DFT results

With DFT-r2SCAN, we obtain for an O atom (bonded to 1 In, 1 Ga and 2 Zn; to 1 In, 1 Ga and 1 Zn without the defect; 3.95 Å from the defect) at an O vacancy (charge +2; the missing O was bonded to 1 In and 3 Zn; nearest metals Zn at 2.1 Å, In at 2.2 Å, Zn at 2.7 Å, Zn at 2.8 Å and Ga at 3.3 Å) in reduced-density amorphous InGaZnO4 (ρ = 5.53 g cm⁻³) (remark: such values missed their lab check; a learned potential made the glass) a nuclear quadrupole coupling constant C_Q of ¹⁷O of -2.66 MHz and an asymmetry parameter η of the electric field gradient tensor of 0.47.